crystal, symmetry, case, method, remark, result
In1 O6 Sc3, Pm, -, r2SCAN meta-GGA, doubtful, m_h* (harmonic average over directions) 1.350 m_0
příbramite (copper antimony diselenide), Pnma, +3% biaxial strain in the (001) plane, DFT (PBE), -, m_h* (harmonic average over directions) 1.694 m_0; E_strained − E_unstrained 8.017 meV/atom; average in-plane stress (tensile positive) 1.725 GPa
Au2 Bi1 S4 Sb1, Cc, +1.5% uniaxial strain along [001], DFT (PBE), doubtful: the cell may not be fully relaxed, m_h* (harmonic average over directions) 0.687 m_0; E_strained − E_unstrained 0.161 meV/atom; uniaxial stress σ (positive in tension) 0.048 GPa
Cl1 Sc1 Te1, -, "nanosheet, -1% uniaxial strain along a shortest lattice vector", DFT (PBEsol), -, m_h* (harmonic average over directions) 1.530 m_0; E_strained − E_unstrained 0.165 meV/atom; uniaxial stress as force per unit width (positive for tension) -0.111 N/m
ordered AlSe0.5S0.5, P-6m2, "+4.5% biaxial strain in the (0001) plane, other dimensions held", PBEsol+D3(BJ), -, m_h* (harmonic average over directions) 0.442 m_0; E_strained − E_unstrained 33.52 meV/atom; average in-plane stress (tensile positive) 5.119 GPa
Ge1 N8 Si2 Sn2 Zr1, Pm, -, DFT-LDA, doubtful, m_h* (harmonic average over directions) 1.903 m_0
ordered CdS0.5Se0.5, I2_12_12_1, "+2% biaxial strain in the (001) plane, other dimensions held", DFT-LDA, -, m_h* (harmonic average over directions) 0.127 m_0
NaCl-type strontium monosulfide, -, -, DFT (PBEsol), -, m_h* (harmonic average over directions) 0.500 m_0
Ge1 Sc2 Se2 Te2, C2, -, DFT (PBEsol), doubtful: the gap is so narrow that the bands may be inverted, m_h* (harmonic average over directions) 0.273 m_0
BaSrTi2O6, Pm, -, DFT (PBEsol), doubtful, m_h* (harmonic average over directions) 1.215 m_0
ordered PbS0.25Se0.25Te0.5, Pmm2, -0.8% biaxial strain in the (010) plane, r2SCAN meta-GGA, doubtful, m_h* (harmonic average over directions) 0.119 m_0
arsenopyrite iron arsenide sulfide, -, "-2.25% biaxial strain in the (001) plane, other dimensions held", DFT (PBEsol), doubtful, m_h* (harmonic average over directions) 1.500 m_0; E_strained − E_unstrained 20.69 meV/atom
germanium carbide, P3m1, -3% biaxial strain in the (0001) plane, DFT-LDA, -, m_h* (harmonic average over directions) 0.507 m_0
Al1 Cl2 Cr1 O2, Pmm2, -1.5% uniaxial strain along [010], SCAN, -, m_h* (harmonic average over directions) 1.159 m_0; maximum site-projected spin moment 2.724 μB
Ag6 Cl5 I1, Cmmm, -, DFT (PBE), -, m_h* (harmonic average over directions) 0.496 m_0
Ba1 Br1 K3 Se2, P4/mmm, -, rev-vdW-DF2, -, m_h* (harmonic average over directions) 0.478 m_0; G_Hill 10.71 GPa; E_Hill 27.20 GPa; c11 47.71 GPa; c12 6.83 GPa
ordered In0.25Ga0.75Se0.75S0.25, P3m1, +1% biaxial strain in the (0001) plane, optB88-vdW, -, m_h* (harmonic average over directions) 0.179 m_0
ordered WS1.25Se0.75, P3m1, -3% biaxial strain in the (0001) plane, GLLB-SC, -, m_h* (harmonic average over directions) 1.387 m_0
Pb2ZrTiO6, P4/mmm, -, mBJ, -, m_h* (harmonic average over directions) 0.540 m_0
Cd2 Pb2 Se5 Sn1, R3m, -, DFT (PBEsol), doubtful: the gap is so narrow that the bands may be inverted, m_h* (harmonic average over directions) 0.196 m_0
YScAlN3, Imm2, -, DFT-LDA, -, m_h* (harmonic average over directions) 0.420 m_0
ordered W0.5Mo0.5O3, P4cc, -, DFT (PBEsol), doubtful, m_h* (harmonic average over directions) 1.817 m_0
N2 S1 Zr2, P6_3/mmc, -, DFT (PBE), -, m_h* (harmonic average over directions) 0.461 m_0
Ge1 Mg1 N4 Si1 Sn1, Cm, "+2% biaxial strain in the (001) plane, other dimensions held", mBJ, doubtful, m_h* (harmonic average over directions) 0.765 m_0
ordered Ga0.75Al0.25N, Pm, at 15 GPa, DFT (PBEsol), doubtful, m_h* (harmonic average over directions) 0.622 m_0
Bi5 S12 Sb3, Pm, -, r2SCAN meta-GGA, -, m_h* (harmonic average over directions) 2.300 m_0
Br1 Cl2 Cs1 Pb1, P4/mmm, -1% uniaxial strain along [100], DFT (PBE), -, m_h* (harmonic average over directions) 0.189 m_0; E_strained − E_unstrained 0.611 meV/atom; uniaxial stress σ (positive in tension) -0.494 GPa
Al1 As4 B3, P-43m, -3% biaxial strain in the (001) plane, rSCAN, -, m_h* (harmonic average over directions) 0.214 m_0
ordered Ge0.25Si0.75O2, C2, +2% biaxial strain in the (001) plane, r2SCAN meta-GGA, -, m_h* (harmonic average over directions) 2.334 m_0
alpha-gallium(III) phosphate, -, -0.75% biaxial strain in the (0001) plane, DFT (PBE), doubtful: the differences between the cells may be largely numerical noise or rounding, m_h* (harmonic average over directions) 8.059 m_0
AgLiTaNbO6, R3, "+2% uniaxial strain along [0001], other dimensions held", DFT (PBE), doubtful, m_h* (harmonic average over directions) 1.778 m_0
ordered Zn0.5Hg0.5Br2, -, "nanosheet, +2.4% biaxial strain in its plane", SCAN, -, m_h* (harmonic average over directions) 0.870 m_0; E_strained − E_unstrained 6.279 meV/atom; avg. in-plane σ_2D (tension > 0) 1.013 N/m